[rev-vdW-DF2] trigonal Zr₃S₄Te₂ (P3m1): formation enthalpy = -1.43 eV atom⁻¹
[rSCAN] orthorhombic Ga₃InPSb₃ (Amm2), +3% equibiaxial strain in (100): reflectance at 589 nm = 40.42 %, n(589 nm) = 4.009, extinction coefficient k at 589 nm = 1.352, n(193 nm) = 0.888, extinction coefficient k at 193 nm = 2.299
[HSE06+D3] tetragonal CHN (I4mm), at p = 3 GPa (remark: doubtful): m_h* (harmonic average over directions) = 2.057 m₀
[DFT (PBEsol)] trigonal Ni₃CoGe₂ (P3m1): atomic volume = 11.3 A^3/atom
[r2SCAN meta-GGA] trigonal Cd₆Hg₂S₇Se (P3m1): computed minimum direct band gap = 0.712 eV
[HSE06 hybrid DFT] tetragonal perovskite NbKO₃, [110]–[001] shear strain: +1.8%: computed minimum direct band gap = 4.358 eV, E_strain = -0.179 meV per atom, τ = 1.183 GPa
[vdW-DF3-opt2] tetragonal Pd₇V (I4/mmm) (remark: doubtful: the average over energy may be far from the value at the Fermi level itself, and can even change the other way): D(E) averaged from about 0.2 eV below to about 0.2 eV above E_F = 1.027 states/eV per atom
[r2SCAN meta-GGA] cubic Cu₇Ru (Fm3̄m): formation enthalpy = 0.15 eV atom⁻¹
[MACE-MPA-0 (machine-learned potential)] tetragonal Al₄Fe₅Ge (P4/mmm): bulk modulus B = 149 GPa
[PET-OMat-S (machine-learned potential)] NbRh6Ga (P4/mmm): atomic volume = 14.5 A^3/atom
[HSE06 hybrid DFT] Gd2C (R-3m), -1% uniaxial strain along [0001]: D(E) averaged from about 0.2 eV below to about 0.2 eV above E_F = 0.351 states/eV per atom, DOS spin polarization near E_F = 17.61 %, maximum site-projected spin moment = 7.179 μ_B, E_strain = 0.253 meV per atom, stress along the uniaxial loading direction (positive for tension) = -0.619 GPa
[DFT (PBEsol)] In6NSb5 (Pmmm): reflectance at 589 nm = 76.28 %, n(589 nm) = 2.414, n(193 nm) = 0.343, extinction coefficient k at 193 nm = 2.049
[vdW-DF-cx] orthorhombic Zn₂Sn₃CuO₆ (Cmm2): maximum site-projected spin moment = 0.002 μ_B
[HSE06 hybrid DFT] V2MoIr9 (P4/mmm): computed VBM–CBM gap = 0.00 eV
[DFT-LDA] tetragonal AgH₄WNTe₄ (I4̄): m_e* = 2.39 m₀
[LDA+SOC] cubic GaCu₂Mn (Fm3̄m), I4/mmm before relaxation: D(E) averaged from about 0.2 eV below to about 0.2 eV above E_F = 0.359 states/eV per atom, maximum site-projected spin moment = 3.311 μ_B, largest single-atom μ_orb (magnitude) = 0.006 μ_B
[SCAN] cubic Pb₂HfCaO₆ (F4̄3m): median photon energy of the optical transitions = 6.472 eV
[HSE06 hybrid DFT] LiYTi2O6 (R3), +1% uniaxial strain along [11-20], other dimensions held (remark: doubtful): m_e* = 2.36 m₀
[r2SCAN meta-GGA] rhombohedral IrCo₃Nb₂ (R3̄m): density = 11.54 g cm⁻³, average distance from each atom to its closest neighbor = 2.527 Å, a-axis lattice constant = 4.758 Å, lattice parameter c = 12.21 Å, avg. NN distance at the Nb site (16 neighbors) = 2.867 Å
[optB86b-vdW] orthorhombic SnGaZnSb₃ (Imm2) (remark: doubtful: it includes the strain energy of another functional's geometry): formation enthalpy = -0.03 eV atom⁻¹
[DFT (PBEsol)] tetragonal Fe₂Sr₂OSe₂F₂ (I4/mmm), magnetic ordering: ferromagnetic: formation enthalpy = -1.99 eV atom⁻¹
[HISS] MnRuGe (P63/mmc), on the lattice of MnCoGe: D(E) averaged from about 0.2 eV below to about 0.2 eV above E_F = 0.242 states/eV per atom, DOS spin polarization near E_F = 23.53 %, maximum site-projected spin moment = 3.842 μ_B
[r2SCAN meta-GGA] tetragonal Al₄As₃Sb (I4̄2m): m_h* (harmonic average over directions) = 0.248 m₀, median photon energy of the optical transitions = 4.564 eV, E − E(P4̄m2 ordering) = -1.206 meV per atom
[DFT (PBEsol)] orthorhombic HfNbTi₂Si₄ (Pmmm), constrained to the Ti₂NbVSi₄ lattice: D(E) averaged from about 0.2 eV below to about 0.2 eV above E_F = 0.506 states/eV per atom